{"compound": "clean Rh(111)", "system": "S atom (bonded to 2 C, and to Rh of the surface) of intact adsorbed thiophene, θ = 1.01 nm⁻²", "method": "r²SCAN ΔSCF on r²SCAN+rVV10 geometries", "remark": "not checked against measurements; at best metastable, as a reacted form is lower", "core-level S 2p3/2 binding-energy shift (relative to S bonded to 2 C in gaseous thiophene, after adding the adsorbate-free surface's work function) [eV]": -1.12, "initial-state part of the S 2p3/2 shift (relative to S bonded to 2 C in gaseous thiophene, after adding the adsorbate-free surface's work function) [eV]": 1.93, "final-state (screening) part of the S 2p3/2 shift (relative to S bonded to 2 C in gaseous thiophene, after adding the adsorbate-free surface's work function) [eV]": -3.05}
{"compound": "clean (110) surface of GaAs", "system": "C atom (bonded to 3 H and C) of intact adsorbed EtOH, θ = 0.74 nm⁻²", "method": "r²SCAN ΔSCF on r²SCAN+rVV10 geometries", "remark": "its lab check passed, but had no case like this", "core-level C 1s binding energy (from the vacuum level of the adsorbate-free surface, calibrated to one measured line) [eV]": 290.44}
{"compound": "amorphous In-Ga-Zn oxide (In:Ga:Zn = 3:1:1)", "system": "In atom (bonded to 6 O; to 5 O without the defect; 2.73 Å from the defect) at interstitial H (charge -1; as a hydroxyl; nearest metals In at 2.7 Å, In at 2.7 Å, In at 3.0 Å, In at 3.3 Å and In at 3.5 Å)", "method": "HSE06 on r²SCAN geometries", "remark": "such values missed their lab check, which had only other elements; a learned potential made the glass; it may ionize in a larger cell; metals trap two of the electrons, and in HSE06 such forms are almost never as stable as charge +1; the sign means little, as η is near 1", "quadrupole coupling C_Q of ¹¹⁵In [MHz]": 246}
{"compound": "clean Pt(111)", "system": "one impact of a neutral 6.8 eV Xe atom, angle to normal: 30°, impact parameters: 0.85 Å and 1.93 Å (two top-layer Pt atoms), slab temperature: 0 K, time: at max. force on projectile", "method": "PBEsol on r²SCAN geometries", "remark": "not checked against measurements; one trajectory, not a mean", "potential energy (relative to the slab at rest and the projectile far away) [eV]": 3.16}
{"compound": "the gas-phase reaction TaCl4(OEt) → TaCl4 + OEt", "method": "a collision-limit estimate on ωB97M(2)//PBE0-D3(BJ)", "remark": "not checked against measurements", "log10 of an upper bound on the high-pressure rate constant in s⁻¹ (200 °C)": -24.6, "log10 of an upper bound on the high-pressure rate constant in s⁻¹ (300 °C)": -16.9, "log10 of an upper bound on the high-pressure rate constant in s⁻¹ (400 °C)": -11.4}
{"compound": "AlCl₃ adsorbed on hydroxylated tetragonal SrTiO₃(001), SrO-terminated, with 3.3 OH bridging two Sr and 3.3 lattice OH per nm²", "system": "not dissociated, surface concentration 0.83E14 cm-2", "method": "ωB97M-V//r²SCAN+rVV10", "remark": "not checked against measurements; the real surface's reconstruction is left out; counts from the monomer, though the vapour can be largely dimers; the surface is metastable, as it has a lower form", "adsorption energy (negative if bound) [eV]": -4.39}
{"compound": "free-standing (111) slab of cubic (Fm-3m) ZrO₂ with 3 cation layers", "system": "pristine surface, fixed symmetry", "method": "r²SCAN+rVV10", "remark": "not checked against measurements; keeps its phase only while its symmetry is held", "mean cation Bader charge in cation layer 1 (counted from the surface, mean of both faces) [e]": 2.69, "mean cation Bader charge in cation layer 2 (counted from the surface, mean of both faces) [e]": 2.72}
{"compound": "gaseous Ti(NH2)(NMe2)⁻", "system": "doublet, anion of: amido(dimethylamido)titanium", "method": "ωB97X-D3(BJ)", "zero-point energy [eV]": 2.821}
{"compound": "tetragonal TiAl₃ (titanium trialuminide)", "space_group": "I4/mmm, tetragonal", "system": "Au diffusion by exchange with a vacancy, substitutional on the Al site, paired with an Al vacancy, chemical potentials limited by the elemental phases or spontaneous vacancy formation, competing compounds neglected", "method": "optB86b-vdW on r²SCAN geometries", "remark": "the same calculation in r2SCAN missed its lab check; diffusion in real samples may be far faster", "activation energy of diffusion with equilibrium vacancies (Ti-rich) [eV]": 2.79, "activation energy of diffusion with equilibrium vacancies (Al-rich) [eV]": 3.32}
{"compound": "anatase titanium(IV) oxide", "space_group": "I4₁/amd, tetragonal", "system": "Y substitutional on Ti (YTi)", "method": "DD-RSH-CAM", "remark": "this charge state isn't settled", "distance from the Y atom to its nearest neighbour, O (charge +3) [Å]": 2.04, "displacement of the Y atom from the lattice site (charge +3) [Å]": 0.57, "distance from the Y atom to its nearest neighbour, O (charge +2) [Å]": 2.08, "displacement of the Y atom from the lattice site (charge +2) [Å]": 0.10, "distance from the Y atom to its nearest neighbour, O (charge +1) [Å]": 2.11, "displacement of the Y atom from the lattice site (charge +1) [Å]": 0.09}
{"compound": "trigonal Ta₂N (tantalum heminitride)", "space_group": "P3̄1m, trigonal", "system": "Ru substitutional on Ta (RuTa)", "method": "PBEsol on r²SCAN geometries", "remark": "not checked against measurements", "solution energy (against bulk Ru and bulk Ta) [eV]": 2.20}
{"compound": "the gas-phase reaction Si2H6 + H2O → SiH3(OH) + SiH4", "method": "transition-state theory on CCSD(T)//PBE0-D3(BJ)", "remark": "not checked against measurements; the barrier from the reactants' complex may be much higher", "log10 of the rate per molecule in s⁻¹ under 100 Pa of the co-reactant (200 °C)": -15.7, "log10 of the rate per molecule in s⁻¹ under 100 Pa of the co-reactant (300 °C)": -12.3, "log10 of the rate per molecule in s⁻¹ under 100 Pa of the co-reactant (400 °C)": -9.9}
{"compound": "the gas-phase reaction MgCl(OEt) → MgCl + OEt", "method": "PBE0-D3(BJ)", "remark": "not checked against measurements", "bond dissociation enthalpy at 298 K [kJ/mol]": 361.8, "reaction entropy at 298 K and 1 bar [J/(mol K)]": 158}
{"compound": "wurtzite GaN doped with Ca on 12.5% of cation sites and charge-compensated by vacancies on 4.17% of the N sites", "system": "fully relaxed, single Ga₄₂Ca₆N₄₆ SQS, single domain", "method": "r2SCAN", "remark": "the same calculation in r2SCAN+rVV10 missed its lab check; the gap is narrow, which makes responses unsure", "piezoelectric constant d33 [pm/V]": 7.8, "piezoelectric constant d31 [pm/V]": -4.0, "piezoelectric constant d15 [pm/V]": -5.1, "piezoelectric constant d33,f of a clamped film (along c) [pm/V]": 5.11}
{"compound": "amorphous ZrO2 between TiN(001) electrodes", "system": "O atom (bonded to 3 Zr at 2.06 to 2.11 Å; 4.2 Å into the amorphous ZrO2 from the electrode's outer plane) in a stack", "method": "r2SCAN", "remark": "one small model of the interface; the stack has a lower, rebuilt form", "Bader charge of O (ground state) [e]": -1.36, "gain of electrons on the atom with a core hole (in the bands within about 1 eV of the Fermi level)": 0.00}
{"compound": "Pca2₁ HfO₂ with Zr on 50% of cation sites, the dopants filling neighbouring cation planes one after another along b", "system": "zero stress, Hf₁₆Zr₁₆O₆₄ supercell, homogeneous switching with the polar and spacer layers exchanging roles", "method": "HSE06 on r²SCAN+rVV10 geometries", "remark": "another path to the same state is lower", "calculated band gap (at the transition state) [eV]": 6.4}